A vanadium-on-titanium substitution (6-fold site) in NiTi2 (space group Fd-3m) (1 of 16 replaced) was studied in r2SCAN+rVV10, where its ΔE_sub equals 0.35 eV.
Within SOGGA, a lead-on-niobium substitution (site 1 of 3) in Nb3Zr3C2N4 (space group P4mm) (1 of 12 replaced) (remark: doubtful: it includes the strain energy of another functional's geometry) is found to have a ΔE_sub of 5.91 eV.
An indium-on-zinc substitution (site 2 of 8) in Zn8S3Se4Te (space group P3m1) (1 of 24 replaced) was studied in r²SCAN, where its ΔE_sub equals 1.82 eV.
Sn substituting for P (next to 2 Nb and 4 Ta) in TaNbAsP (space group P1) (1 in 12) was studied in mBEEF (remark: doubtful: it includes the strain energy of another functional's geometry), where its ΔE_sub equals 3.10 eV.
A silver-on-copper substitution in Cd2Cu2Ba2S5 (space group C2/m) (1 of 6 replaced) was studied in HSE06 (remark: doubtful: it includes the strain energy of another functional's geometry), where its ΔE_sub equals 0.33 eV.
Within PBEsol, a platinum-on-niobium substitution (7-fold site) in Nb5Se4 (space group I4/m) (1 of 15 replaced) is found to have a ΔE_sub of 1.44 eV.
A silicon-on-aluminum substitution in Cu2Sb-type manganese aluminum germanide (space group P4/nmm) (1 of 8 replaced) was studied in rSCAN (remark: doubtful: it includes the strain energy of another functional's geometry), where its ΔE_sub equals 0.86 eV.
Within r2SCAN+SOC, a zinc-on-gold substitution (next to 8 Au and 4 Nb) in Au3Nb (space group P4/mmm) (1 of 24 replaced) (remark: doubtful: it includes the strain energy of another functional's geometry) is found to have a ΔE_sub of -0.07 eV.
Ge substituting for Sb in GaAl3N2Sb2 (space group Cmm2) (1 in 8) was studied in PBEsol, where its ΔE_sub equals 0.22 eV.
Within r²SCAN, a magnesium-on-aluminum substitution (11-fold site) in Al3Cu2 (space group P-3m1) (1 of 18 replaced) is found to have a ΔE_sub of 0.03 eV.
A gold-on-nickel substitution in gamma′-trinickel aluminide (space group Pm-3m) (1 of 24 replaced) was studied in MACE-MPA-0 (machine-learned potential), where its ΔE_sub equals 0.43 eV.
A rhodium-on-palladium substitution in delafossite CoPdO2 (1 of 7 replaced) was studied in vdW-DF3-opt1 (remark: doubtful: it includes the strain energy of another functional's geometry), where its ΔE_sub equals 0.17 eV.
Within PET-OMat-S (machine-learned potential), Hf substituting for Ca in CaRuZn (space group C2/m) (1 in 12) is found to have a ΔE_sub of -0.14 eV.
Within PBEsol, a potassium-on-strontium substitution in strontium tungstate (space group C2/c) (1 of 4 replaced) (remark: doubtful: it relaxed to a cell whose proportions differ from the given one's by over 8%) is found to have a ΔE_sub of 5.50 eV.
An arsenic-on-silicon substitution (site 1 of 5) in Ge8Si5C3 (space group Cm) (1 of 15 replaced) was studied in BEEF-vdW (remark: doubtful: it includes the strain energy of another functional's geometry), where its ΔE_sub equals 0.68 eV.
Within r²SCAN, Si substituting for In (site 1 of 3) in ScInN2 (space group Pm) (1 in 6) is found to have a ΔE_sub of 0.40 eV.